We ran r²SCAN on wurtsalt ZrZnN$_{2}$ and found that its calculated density is 6.24 g/cm3, its energy relative to competing phases is -57 meV atom⁻¹ and its cohesion energy is 5.31 eV atom⁻¹.
When hexagonal Mn$_{3}$W$_{2}$Si in P6$_{3}$/mmc is calculated with r²SCAN, the calculated density is 12.23 g/cm3, the energy relative to competing phases is 48 meV atom⁻¹, the cohesion energy is 5.19 eV atom⁻¹ and the electronic density of states at the Fermi level N(E$_{F}$) is 0.45 per eV per atom.